When a Pt_{Ge} center in Ge (at the measured lattice, charge -1, spin 1/2, about Cs symmetry, nucleus: Ge with 4 Ge at 2.44 to 2.46 Å, 3.87 Å from the atom with the most spin, mean of 2 alike) is calculated with HSE06 (remark: sensitive to the k-mesh; rough, as it's sensitive to the k-mesh; the isotropic part lacks core polarization), the principal HFCC A(⁷³Ge), smallest in magnitude is -11.9 MHz, the principal HFCC A(⁷³Ge), intermediate in magnitude is -12.1 MHz and the principal component of A(⁷³Ge) with the largest absolute value is -15.4 MHz.

When a Mg_{Ge} center in α-quartz GeO2 (charge +2, spin 2, about C1 symmetry, nucleus: Ge with 4 O at 1.74 to 1.80 Å, 1.8 Å from the atom with the most spin) is calculated with HSE06 (remark: a lower, rearranged state exists; the ground state is unsure; the isotropic part lacks core polarization), the principal HFCC A(⁷³Ge), smallest in magnitude is 6.04 MHz, the principal HFCC A(⁷³Ge), intermediate in magnitude is 6.10 MHz and the principal component of A(⁷³Ge) with the largest absolute value is 6.22 MHz.